Calculated properties

We ran DFT-PBEsol on MgLaZn₂In (I-4m2) and found that its cell volume per atom is 21.8 Å³ per atom. We ran DFT (LDA) on Sc₃C₂ (P-3m1) and found that its DOS near EF (about ±0.2 eV) is 0.514 states/eV per atom. When D019 MoRh₃ is calculated with TM, the DOS near EF (about ±0.4 eV) is 0.817 states/eV per atom. We ran DFT-r2SCAN on Nb2S5 (P21/m) (remark: doubtful) and found that its effective mass of electrons is 0.47 m₀. We ran DFT-PBEsol on MgLa4Zn (P4/mmm) and found that its DOS near EF (about ±0.2 eV) is 1.257 states/eV per atom, its direction-averaged Drude plasma frequency is 4.039 eV, its ħω_p,ab is 4.507 eV, its intraband plasma frequency ωp (E ∥ c) is 2.885 eV, its bulk resistivity × MFP, directional mean is 12.38 10⁻¹⁶ Ω m² and its resistivity–mean free path product in the basal plane is 10.42 10⁻¹⁶ Ω m². When SrAg₄Hg (P-6m2) is calculated with PET-OMat-S (machine-learned potential), the cell volume per atom is 23.4 Å³ per atom. We ran GFN1-xTB (tight binding) on graphite (C) (P63/mmc) (+2% uniaxial strain along [1-100], other dimensions held) and found that its ΔE vs. the undeformed cell is 12.02 meV/atom and its stress along the uniaxial loading direction (positive for tension) is 22.12 GPa. When Na3LiSr2O4 (Cm) (+2% biaxial strain in the (100) plane) is calculated with DFT-r2SCAN, the length of lattice vector a is 13.88 angstrom, the b-axis length is 3.727 angstrom, the lattice parameter c is 6.473 angstrom, the density is 3.531 g/cm³, the average nearest-neighbor distance ⟨dNN⟩ is 2.284 angstrom and the d_min(O–first shell) is 1.998 angstrom.